{"compound": "amorphous Si3N4 with 4.3 NH2 and 4.3 NH per 100 Å² versus amorphous SiO2 with 4.1 OH per 100 Å²", "system": "initial uptake of bis(2,4-dimethylpentadienyl)ruthenium with no inhibitor, precursor pressure of 10 Pa", "method": "transition-state theory on HSE06-D3(BJ)//r2SCAN+rVV10 (no better than guessing on published processes)", "remark": "r2SCAN+rVV10 missed its lab check on sticking probabilities; first steps on ideal surfaces, not a film's selectivity; one patch of a glass that a learned potential made; the slab has a lower form; this approach missed its lab check on selectivity; uptake on SiO2 is rough", "lg of the rate of uptake on Si3N4 divided by the rate of uptake on SiO2, T = 250 °C": -0.7, "lg of the rate of uptake on Si3N4 divided by the rate of uptake on SiO2, T = 350 °C": -0.4}